Simulation summary

MoP in P3m1, Pt substituting for Mo, 1 in 18; r²SCAN; lattice constant a 3.240 Å; lattice parameter c 3.190 Å; ⟨d_NN⟩ (dopant site, 6-fold coordination) 2.505 Å; change in average atomic volume 0.569 %